Simulation summary

orthorhombic B4 Mn5 Sc2 in Fmmm, no. 69; DFT (r2SCAN); single-crystal elastic constant C11: 283 GPa; single-crystal elastic constant C12: 68.5 GPa; single-crystal elastic constant C13: 97.8 GPa; single-crystal elastic constant C22: 248 GPa; single-crystal elastic constant C23: 160 GPa; single-crystal elastic constant C33: 329 GPa
χ-phase Zr₅Re₂₄; DFT (r2SCAN); single-crystal elastic constant C11: 490 GPa; single-crystal elastic constant C12: 229 GPa; single-crystal elastic constant C44: 90.6 GPa
orthorhombic Au4 Si4 Sr3 in Immm, no. 71; DFT (r2SCAN); single-crystal elastic constant C11: 144 GPa; single-crystal elastic constant C12: 42.3 GPa; single-crystal elastic constant C13: 66.4 GPa; single-crystal elastic constant C22: 101 GPa; single-crystal elastic constant C23: 60.7 GPa; single-crystal elastic constant C33: 142 GPa
trigonal Au2 Ba1 Ga2 Mg1 in P3̄m1, no. 164; DFT (r2SCAN); single-crystal elastic constant C11: 133 GPa; single-crystal elastic constant C12: 61.5 GPa; single-crystal elastic constant C13: 29.6 GPa; single-crystal elastic constant C33: 103 GPa; single-crystal elastic constant C44: 22.2 GPa; single-crystal elastic constant C14: 4.9 GPa
cubic Cr1 Ga1 Ir1 Ru1 in F4̄3m, no. 216; DFT (r2SCAN); single-crystal elastic constant C11: 408 GPa; single-crystal elastic constant C12: 174 GPa; single-crystal elastic constant C44: 169 GPa
orthorhombic Cu3 In1 Sr4 in Pmm2, no. 25; DFT (r2SCAN); single-crystal elastic constant C11: 37.7 GPa; single-crystal elastic constant C12: 21.0 GPa; single-crystal elastic constant C13: 24.5 GPa; single-crystal elastic constant C22: 50.5 GPa; single-crystal elastic constant C23: 21.6 GPa; single-crystal elastic constant C33: 31.7 GPa
monoclinic As4 Ca2 Ce1 Th1 in P2/m, no. 10; r2SCAN+rVV10; single-crystal elastic constant C46: 12.2 GPa
La2PtAl3 in R-3m; DFT (r2SCAN); single-crystal elastic constant C11: 147 GPa; single-crystal elastic constant C12: 52.8 GPa; single-crystal elastic constant C13: 62.3 GPa; single-crystal elastic constant C33: 145 GPa; single-crystal elastic constant C44: 46.1 GPa; single-crystal elastic constant C14: -9.7 GPa